Computed values

When the carbon-vacancy pair (C_Si–V_N) in β-silicon nitride (charge 0, spin 1/2, on the N site with 3 Si at a mean 1.73 Å, about Cs symmetry, nucleus: N with 1 C at 1.46 Å and 2 Si at 1.76 to 1.78 Å, 1.46 Å from the atom with the most spin, mean of 2 alike) is calculated with PBEsol on HSE06 geometries, the ¹⁴N isotropic hyperfine coupling constant is -1.01 MHz, the b(¹⁴N) in A∥ = a + 2b is 2.79 MHz and the net spin within the atom's Voronoi cell is 0.059 electrons.